r²SCAN gives Si-site Ag at the (110) twin boundary in NiSi (MnP structure type) (one solute per 0.68 nm² of GB, occupying the Si site that is most compressed) (remark: not checked against measurements) a segregation energy from a substitutional site in bulk NiSi (negative if bound) of -0.52 eV.